* bare monoclinic HfO2(-111), Si atom (in Cl3Si; bonded to 3 Cl, and to O of the surface) of the adsorbed product of the step SiCl4 → SiCl3* + Cl*, coverage 0.76 per nm²: HSE06 ΔSCF on r²SCAN+rVV10 geometries (remark: not checked against measurements; the product may have lower forms) Si 2p3/2 core-level shift with respect to Si bound to 4 Cl atoms in gaseous SiCl₄ -1.37 eV
* diamond cubic Si (space group Fd-3m), S on Si's site next to Zn on Si's site, charge +1, spin 1/2, about Cs symmetry, nucleus: Zn with 3 Si at 2.34 to 2.41 Å and 1 S at 2.59 Å, part of the defect, 2.41 Å from the atom with the most spin: HSE06 (remark: probably depends on the cell's size; the isotropic part lacks core polarization) ⁶⁷Zn HFC tensor eigenvalue of least magnitude -2.79 MHz, principal component of A(⁶⁷Zn) with the second-largest absolute value -32.1 MHz, ⁶⁷Zn HFC tensor eigenvalue of greatest magnitude -35.2 MHz
* S diffusion along the (11-24)[1-100] symmetric tilt grain boundary in hcp Ru: r²SCAN (remark: this method missed its lab check) excess energy of S on a substitutional site over the most favorable S configuration there 0.05 eV, energy of the S_Ru–V_Ru pair relative to the most stable S state there 1.15 eV, energy of the S interstitial/interstitialcy relative to the lowest-energy S configuration there 0.00 eV
* Mo(110), with half a layer of O in threefold hollows (2×1), then modified (added F: 7.2 per nm²), recoil ejection of MoO from the surface, kick along the outward normal to the group MoO as a whole with ligands that it shared with its neighbours, which has 10 Mo-Mo, 1 Mo-F, 1 Mo-O and 2 O-Mo bonds to the surface and whose Mo lies 1.42 Å below the highest atom, 1.12 nm² cell at 0 K, one trajectory after a recoil of 15.35 eV: r²SCAN molecular dynamics ΔE_pot(t = 106.93 fs) 10.12 eV, ΔE_pot(t = 135.6 fs) 10.76 eV, ΔE_pot(t = 167.26 fs) 10.77 eV, ΔE_pot(t = 206.31 fs) 10.71 eV
* 4H-SiC, Sc on the Si site neighboring a Si-on-C antisite defect (Sc_Si–Si_C), 4H polytype, charge 0, spin 1/2, on the quasi-cubic site of C and the quasi-cubic site of Si, about C3v symmetry, nucleus: Sc with 4 C at 2.07 to 2.28 Å and 4 Si at 2.53 to 2.63 Å, part of the defect, 2.53 Å from the atom with the most spin: r²SCAN on HSE06 geometries net spin within the atom's Voronoi cell 0.168 electrons
* alpha-quartz SiO₂ (space group #154), B on the Si site neighboring the Li interstitial (B_Si–Liᵢ), charge -1, spin 1/2, about C1 symmetry, nucleus: Si with 4 O at 1.66 to 1.75 Å and 1 Li at 2.60 Å, with the most spin: r²SCAN on HSE06 geometries (remark: this charge is never the stable one; the isotropic part lacks core polarization) isotropic HFCC of ²⁹Si -732 MHz, anisotropic HF interaction constant b for ²⁹Si (defined by A∥ = a + 2b) -34.5 MHz
* dissociation of adsorbed SiH₃N(CH₃)₂ into adsorbed SiH₂N(CH₃)₂ and adsorbed H on the Si-terminated (111) surface of CoSi₂ precovered with 3.4 ethylcyclopentadienyl (EtCp) per nm², slab cell with a surface area of 1.49 nm²: r²SCAN+rVV10//rev-vdW-DF2 (remark: the same calculation in rev-vdW-DF2 missed its lab check on clean surfaces' barriers; the layer has a lower arrangement that the search missed; the barrier may be too high, as the path starts above the reactants' lowest state) transition-state energy relative to the adsorbed reactant 1.70 eV, energy of the activated complex relative to the reactant in the gas phase 1.28 eV
* product adduct in the gas-phase ligand-exchange reaction of MoH₃Cl₂ with AlH₃ to give MoH₄Cl and AlH₂Cl, multiplicity = 2: PBE0-D3(BJ)//ωB97X-D3(BJ) (remark: not checked against measurements) H_rel (298 K, separated reactants as zero) -198.3 kJ mol⁻¹
* gaseous B(CH2CH3)2(CH3): ωB97X-D3(BJ) dipole moment 0.02 D
* Al(EtCp)Cl adsorbed on Al-terminated NiAl(100): RPBE//rev-vdW-DF2 (remark: the same calculation in rev-vdW-DF2 missed its lab check; an adsorbate's ring lies on the surface, and has nearly left its metal; some starts fell apart, so it may be short-lived) formation energy referenced to solid Al and gas-phase CH₄, HCl and H₂ 6.07 eV
* sapphire (Al₂O₃), Ta interstitial (Taᵢ), spin magnetic moments of 1 and 2 μB in charge states 0 and -1, respectively, metastable in charge state 0: r²SCAN (remark: one charge is never the lowest (negative U); the spin is unsure; one vibration describes it poorly; from an extrapolated curve; such values missed their lab check) Huang–Rhys factor in charge state -1, starting from the geometry of charge state 0 46
* monoclinic ZrO2 (space group P21/c), Sc on Zr's site next to a vacancy of O, charge +2, spin 1/2, on the O site with 3 Zr at a mean 2.09 Å, about C1 symmetry, nucleus: O with 3 Zr at 2.05 to 2.22 Å, 2.59 Å from the atom with the most spin: r²SCAN on HSE06 geometries eQV_zz/h at the ¹⁷O nucleus -1.91 MHz, net spin within the atom's Voronoi cell 0.104 electrons